{"formula": "HfZrN2", "sg": "P-6m2", "case": "neutral Hf vacancy, under -1.2% of biaxial strain in the (0001) plane, 36-atom cell", "xc": "GGA-PBEsol", "mean outward displacement of first-shell atoms from the defect site [Å]": 0.097, "max. displacement of host atoms [Å]": 0.100}